{"compound": "near-interface Ge dangling-bond defect backed by one Ge and two O in GeO2 on Ge(001) (model 2)", "system": "1.1 Å into the amorphous GeO2 from interface 1, total charge 0, reaction: Ge• + HCl → Ge-Cl + H", "method": "r²SCAN+rVV10", "remark": "one path at one site in one model; the released atom ends up bonded, not free; may include a change elsewhere in the stack; the start is hardly a minimum; not checked against measurements", "relative energy of the initial state (zero: separated neutral dangling bond and HCl gas molecule) [eV]": 0.11}